Task: estimate the HSE06 on r2SCAN geometries result for an In atom (bonded to 5 O; to 6 O without the defect; 2.62 Å from the defect) at an O vacancy (charge +2; the missing O was bonded to 1 In, 1 Ga and 1 Zn; nearest metals In at 2.6 Å, Zn at 2.7 Å, Zn at 2.8 Å, Ga at 2.9 Å and In at 3.1 Å) in InGaZnO4 quenched into the amorphous state at 270 K ps⁻¹ (remark: such values missed their lab check, which had only other elements; a learned potential made the glass; includes a lasting rearrangement of the glass).
Answer: quadrupole coupling C_Q of ¹¹⁵In 321 MHz